DFT results

Crystal; System; Method; Remark; Result
freestanding Hf0.5Zr0.5O2 membrane with (011) faces and 8 cation layers, derived from the monoclinic P21/c polymorph; Hf and Zr in alternate planes, 1×2 cell, bare; r²SCAN+rVV10; not checked against measurements; "mean bond length of O bound to 2 cations (at the surface) 1.98 Å; mean Bader charge of O bound to 2 cations (at the surface) -1.21 e; mean bond length of O bound to 3 cations (at the surface) 2.12 Å; mean Bader charge of O bound to 3 cations (at the surface) -1.33 e"
a free-standing (011) film of 12 cation layers cut from non-polar orthorhombic (Pbcn) HfO2; indexed on a 4.9 × 5.7 × 5.2 Å cell, bare; r²SCAN+rVV10; not checked against measurements; "mean bond length of O bound to 2 cations (at the surface) 1.97 Å; mean Bader charge of O bound to 2 cations (at the surface) -1.25 e; mean bond length of O bound to 3 cations (at the surface) 2.06 Å; mean Bader charge of O bound to 3 cations (at the surface) -1.31 e"
a free-standing (001) film of 2 cation layers cut from anatase (I41/amd) TiO2; bare; r²SCAN+rVV10; not checked against measurements; "mean bond length of O bound to 2 cations (at the surface) 1.98 Å; mean Bader charge of O bound to 2 cations (at the surface) -1.08 e; mean bond length of O bound to 3 cations (at the surface) 1.93 Å; mean Bader charge of O bound to 3 cations (at the surface) -1.18 e"
Pca2_1 ZrO2 (001) slab in vacuum (6 cation layers); polar axis c, bare, faces named by its polarization as cut; r²SCAN+rVV10; "not checked against measurements; the film left that phase as it relaxed, and what it became depends on the search"; "mean bond length of O bound to 2 cations (at the polarization's positive face) 2.03 Å; mean Bader charge of O bound to 2 cations (at the polarization's positive face) -1.27 e; mean bond length of O bound to 3 cations (at the polarization's positive face) 2.10 Å; mean Bader charge of O bound to 3 cations (at the polarization's positive face) -1.33 e"